First-principles data

formula  space group  system  theory  remark  magnetization M [μB per atom]  experiment
FeIr5  Cmmm, no. 65  ε_[100] = -1.2%, uniaxial  v2-sregTM  -  0.00  -
NaCl-type chromium monocarbide  -  -  DFT-PBEsol  -  0.44  -
LiMoCl6  R-3, no. 148  -  vdW-DF  -  0.12  -
defect chalcopyrite manganese gallium selenide  -  -  vdW-DF2  -  0.71  -
Eu3Mg2Cu2P4  P-3m1  -  DFT-PBEsol  -  1.91  -
ordered MoIn0.5Ga0.5O4  Imm2, no. 44  -  HISS  -  0.17  -
WNi4  I4/mmm, no. 139  -  LDA (VWN)  -  0.20  -
Fe3Ni  P6_3/mmc, no. 194  -  DFT-PBEsol  not the ground state  0.75  -
ilmenite-type MnIrO3  -  -  mBEEF  not the ground state  0.00  -
Ca5VO6  C2/m, no. 12  -  DFT-PBEsol  not the ground state  0.25  -
CuCo2Ni2  C2/m, no. 12  -  DFT-PBEsol  -  0.85  -
Fe2CoPt6Ni3  C2/m, no. 12  -  DFT (r2SCAN)  -  1.17  -
ZrVI6  P-31m  at 2 GPa  DFT (LDA)  not the ground state  0.31  -
FeGa  Cmcm, no. 63  -  hybrid DFT (HSE06)  not the ground state  1.34  -
ordered EuHf0.5Zr0.5P2  P2/m, no. 10  -  DFT-PBEsol  not the ground state  1.67  -
AgCr2BiBr8  I422  -  r2SCAN+rVV10  not the ground state  0.67  -
AgNi2AlO4  I-42m  +1.2% biaxial strain in the (110) plane  PBEsol+U  -  0.50  -
L12 TiCo3  Pm-3m  +2.4% biaxial strain in the (110) plane, other dimensions held  LAK  doubtful  0.72  -
Nb2MoCo  P4/mmm, no. 123  -  DFT (LDA)  -  0.00  -
iron dinitride (FeN2)  Pnnm, no. 58  -  DFT-PBEsol  -  0.02  -
L21 Co2MnGa  -  ε_[111] = +1.5%, uniaxial  DFT (LDA)  -  1.01  unstrained Co2MnGa (cubic Heusler, Fm-3m): saturation moment per atom = 1.01 μB
corundum-type manganese sesquioxide  R-3c, no. 167  -  r2SCAN+SOC  -  1.60  -
Ca2Co3Au  R-3m  -  DFT (LDA)  -  0.62  -
Cu4Co4Pt2MnNi  I4/mmm, no. 139  -  hybrid DFT (HSE06)  -  1.21  -
NiWO4  P2/c  +3% biaxial strain in the (100) plane, other dimensions held  DFT-PBEsol  not the ground state  0.33  -
Hf2CrRh  P4/mmm  -  WC  -  0.25  -
HfCo2Ag  P4/mmm  -  r2SCAN+SOC  -  0.22  -
Ta2Mo4CrWN4  I4mm, no. 107  -  DFT (r2SCAN)  -  0.23  -
NiIr3  Pm-3m  -  MN15-L  doubtful  0.65  -
Co5Al4Ge  P4/mmm, no. 123  -  PBEsol+SOC  -  0.12  -
CrTiHfN3  Imm2  -  DFT (r2SCAN)  -  0.37  -
AuNiO2  R-3m, no. 166  -  DFT-PBEsol  -  0.21  -